* Ta2CrMnCo2 (space group C2/m): PBEsol bulk modulus B$_{0}$ 261 GPa
* Mg3NiO4 (space group Pm-3m), -3% uniaxial strain along [110]: PBEsol atomic volume 9.0 Å3/atom
* InN (indium nitride) (space group F$\bar{4}$3m), -3% biaxial strain in the (110) plane: HSE12s theoretical VBM–CBM gap 0.71 eV; vs experiment: unstrained InN (zincblende, F-43m): band gap = 0.61 eV (direct)
* BaCaGa (space group P4/nmm): r2SCAN heat of formation -0.34 eV/atom
* YNi$_{4}$Ge (yttrium nickel germanide) (space group Cmmm): HSEsol atomic volume 13.3 Å3/atom
* intermetallic SrMgZnGa$_{2}$ (space group I$\bar{4}$m2): r²SCAN+SOC DOS near E$_{F}$ (about ±0.2 eV) 0.395 states/eV per atom
* intermetallic WNi$_{3}$Zn$_{2}$ (space group P4/mmm): AM05 heat of formation -0.18 eV/atom
* KNaZnTe$_{2}$ (potassium sodium zinc telluride) (space group I$\bar{4}$m2): PET-OMat-S (machine-learned potential) heat of formation -0.73 eV/atom